Simulation summary

ZrPtGe2 in P4/nmm by r2SCAN -> V/N 17.4 Å³ per atom
C2HgN2Se2 in C2/m, at 0.5 GPa by LDA -> V/N 18.0 Å³ per atom
ScLiAlSn in Pmmm, orthorhombic by SevenNet-l3i5 (machine-learned potential) (remark: doubtful: it relaxed to a cell whose proportions differ from the given one's by over 8%) -> V/N 19.6 Å³ per atom
MnAu6Ag2 in C2/m, monoclinic, +1.2% biaxial strain in the (100) plane by PET-OMat-S (machine-learned potential) -> V/N 17.7 Å³ per atom
MnFeS2 in P-4m2, tetragonal by rev-vdW-DF2 (remark: doubtful) -> V/N 17.0 Å³ per atom
Hf3Pt in Cmcm, orthorhombic by r2SCAN -> V/N 20.6 Å³ per atom
Sr2CdGeN in P21/m, monoclinic, -2% biaxial strain in the (001) plane by PET-MAD-S 1.6 (machine-learned potential) -> V/N 24.4 Å³ per atom
MgTiIrAl in F-43m, cubic by r2SCAN -> V/N 15.0 Å³ per atom